Calculations on AgCN6O2 in No. 13 with r²SCAN yield a conduction-band effective mass at 4° from the c axis of 4.4 mₑ, an electron mass in a direction 4° away from the perpendicular to the b–c plane of 21 mₑ and a conduction-band effective mass along b of 36 mₑ.

With r2SCAN+U+rVV10, we obtain for MnIn3Br5 in I4/mcm an electron effective mass in the ab plane of 0.57 mₑ and an electron effective mass along c of 3.1 mₑ.

With r²SCAN, we obtain for Cs3AmSb2O6 in P-3m1 an electron effective mass in the ab plane of 2.5 mₑ and an electron effective mass along c of 5.4 mₑ.

Calculations on HO6OsSr2 in No. 1 with r²SCAN yield a conduction-band effective mass at 2° to the b direction of 1.4 mₑ, a conduction-band effective mass at 9° from the c axis of 5.1 mₑ and an electron mass in a direction 6° away from the perpendicular to the b–c plane of 21 mₑ.

With r²SCAN, we obtain for O9S3Sr in No. 4 a conduction-band effective mass at 8° from the normal to the (001) plane of 19 mₑ, a me* at 8° from a of 22 mₑ and a conduction-band effective mass along b of 48 mₑ.

Calculations on Br4Cl2In2Nb in No. 12 with r2SCAN+rVV10 yield an electron mass in a direction 20° away from the perpendicular to the b–c plane of 1.8 mₑ, a conduction-band effective mass at 20° from the c axis of 2.5 mₑ and a conduction-band effective mass along b of 2.5 mₑ.

Calculations on delafossite AgLuO2 in No. 166 with r²SCAN yield an electron effective mass in the ab plane of 0.83 mₑ and an electron effective mass along c of 0.32 mₑ.

Calculations on MnO7P2Zn in No. 14 with r2SCAN+U yield a conduction-band effective mass along b of 0.46 mₑ, an effective mass of electrons at an angle of 18° to [10−1] of 0.47 mₑ and an effective mass of electrons at an angle of 2° to [101] of 0.55 mₑ.

With r²SCAN, we obtain for BLaS3 in No. 12 a me* at 4° from a of 0.61 mₑ, a conduction-band effective mass along b of 1.2 mₑ and a conduction-band effective mass at 4° from the normal to the (001) plane of 1.7 mₑ.

Calculations on HgTe2Zn in No. 33 with r2SCAN+rVV10 yield an electron effective mass along c of 0.058 mₑ, a conduction-band effective mass along b of 0.064 mₑ and an electron effective mass along the a axis of 0.067 mₑ.

With r2SCAN+U, we obtain for Cl6FeGeNa2 in No. 1 an effective mass of electrons at an angle of 25° to [1−11] of 3.8 mₑ, a conduction-band effective mass at 13° to the b direction of 6.8 mₑ and an electron mass in a direction 15° away from the perpendicular to the b–c plane of 8.8 mₑ.

With r2SCAN+rVV10, we obtain for AmI6Rb in No. 2 an effective mass of electrons at an angle of 20° to [1−10] of 0.51 mₑ, an effective mass of electrons at an angle of 15° to [110] of 9.5 mₑ and a conduction-band effective mass at 13° from the normal to the (001) plane of 12 mₑ.

With r²SCAN, we obtain for O3TiZn in No. 2 a me* at 8° from a of 2.4 mₑ, an effective mass of electrons at an angle of 22° to [1−1−1] of 5.0 mₑ and an effective mass of electrons at an angle of 16° to [01−1] of 6.2 mₑ.

With r2SCAN+rVV10, we obtain for CdInLiSe3 in No. 8 a conduction-band effective mass along b of 0.16 mₑ, a conduction-band effective mass at 19° from the c axis of 0.18 mₑ and an electron mass in a direction 19° away from the perpendicular to the b–c plane of 0.21 mₑ.

With r2SCAN+rVV10, we obtain for C14H12MnN2O4S in No. 2 a conduction-band effective mass at 10° to the b direction of 3.9 mₑ and an electron mass in a direction 17° away from the perpendicular to the b–c plane of 16 mₑ.

Calculations on Ba2HO3Y in No. 129 with r²SCAN yield an electron effective mass in the ab plane of 0.57 mₑ and an electron effective mass along c of 7.8 mₑ.